{"formula": "Ge3SiO8", "sg": "P3_2, No. 145", "xc": "DFT-r2SCAN", "magnetic moment [μB per atom]": 0.00}
{"formula": "geikielite (magnesium titanium trioxide)", "sg": "R-3, No. 148", "xc": "r2SCAN+U", "magnetic moment [μB per atom]": 0.00}
{"formula": "TiW2O8", "sg": "C2/c, No. 15", "xc": "r2SCANh", "magnetic moment [μB per atom]": 0.00}
{"formula": "GdScRuB6", "sg": "Pbam, No. 55", "xc": "DFT-r2SCAN", "remark": "the magnetic order is undecided", "magnetic moment [μB per atom]": 0.00}
{"formula": "V3Ni2SiO", "sg": "Fd-3m, No. 227", "xc": "DFT-r2SCAN", "magnetic moment [μB per atom]": 0.00}
{"formula": "Rb2Hf3O6(O2)", "sg": "P21/m", "xc": "DFT-HSE06", "magnetic moment [μB per atom]": 0.00}
{"formula": "Zr2B2C", "sg": "P63/mmc", "xc": "DFT-r2SCAN", "magnetic moment [μB per atom]": 0.00}
{"formula": "GdBiFe2O6", "sg": "Pmc2_1, No. 26", "xc": "DFT-r2SCAN", "remark": "the magnetic order is undecided", "magnetic moment [μB per atom]": 0.00}
{"formula": "Mg8Ni3O12", "sg": "P3_112, No. 151", "xc": "r2SCAN+U", "remark": "the magnetic order is undecided", "magnetic moment [μB per atom]": 0.17}
{"formula": "CaMn(CO3)2", "sg": "P-3, No. 147", "xc": "r2SCAN+U", "magnetic moment [μB per atom]": 0.00}
{"formula": "Ca5Sm2Rh", "sg": "R-3m, No. 166", "xc": "DFT-r2SCAN", "remark": "4f moments left out", "magnetic moment [μB per atom]": 0.00}
{"formula": "Tl5SrTiVS8", "sg": "P2_1, No. 4", "xc": "r2SCAN+rVV10", "magnetic moment [μB per atom]": 0.00}
{"formula": "Pb4HfTiO8", "sg": "P-4b2", "xc": "DFT-HSE06", "magnetic moment [μB per atom]": 0.00}
{"formula": "W7N", "sg": "I4/mmm, No. 139", "xc": "DFT-r2SCAN", "magnetic moment [μB per atom]": 0.00}
{"formula": "MgZrIrGa", "sg": "P-3, No. 147", "xc": "DFT-r2SCAN", "magnetic moment [μB per atom]": 0.00}
{"formula": "anti-ThCr2Si2-type La2BiO2", "xc": "r2SCAN+rVV10", "magnetic moment [μB per atom]": 0.00}
{"formula": "CsSn2I5", "sg": "C2/m, No. 12", "xc": "r2SCAN+rVV10", "magnetic moment [μB per atom]": 0.00}
{"formula": "YInO2", "sg": "R3m, No. 160", "xc": "DFT-r2SCAN", "magnetic moment [μB per atom]": 0.00}
{"formula": "NiPt3Ge4Te4", "sg": "R3, No. 146", "xc": "r2SCAN+rVV10", "magnetic moment [μB per atom]": 0.00}
{"formula": "Sr2Bi2ZnTi3O12", "sg": "C2", "xc": "DFT-r2SCAN", "magnetic moment [μB per atom]": 0.00}
{"formula": "MgSiTeO6", "sg": "P312, No. 149", "xc": "DFT-HSE06", "magnetic moment [μB per atom]": 0.00}
{"formula": "TaV3B6", "sg": "Amm2, No. 38", "xc": "DFT-r2SCAN", "magnetic moment [μB per atom]": 0.00}
{"formula": "CuNi3O4", "sg": "I4/mcm", "xc": "r2SCAN+U", "magnetic moment [μB per atom]": 0.00}
{"formula": "CeCo4B4-type YRh4B4", "xc": "DFT-r2SCAN", "magnetic moment [μB per atom]": 0.00}
{"formula": "Tl3LaIn6Sn6Te18", "sg": "R32, No. 155", "xc": "r2SCAN+rVV10", "magnetic moment [μB per atom]": 0.00}
{"formula": "ScAsSe2S", "sg": "Pnma", "xc": "r2SCAN+rVV10", "magnetic moment [μB per atom]": 0.00}
{"formula": "InAl4N5", "sg": "P2_1, No. 4", "xc": "r2SCAN+rVV10", "magnetic moment [μB per atom]": 0.00}
{"formula": "Mg3MnO4", "sg": "R-3m, No. 166", "xc": "r2SCAN+U", "magnetic moment [μB per atom]": 0.00}
{"formula": "calcium magnesium nitride", "sg": "P-3m1, No. 164", "xc": "DFT-r2SCAN", "magnetic moment [μB per atom]": 0.00}
{"formula": "MgGaAsTe", "sg": "Pca2_1, No. 29", "xc": "r2SCAN+rVV10", "magnetic moment [μB per atom]": 0.00}
{"formula": "Li2Pt3P", "sg": "P4_132, No. 213", "xc": "DFT-r2SCAN", "magnetic moment [μB per atom]": 0.00}
{"formula": "PtBe4Zn", "sg": "F-43m, No. 216", "xc": "DFT-r2SCAN", "magnetic moment [μB per atom]": 0.00}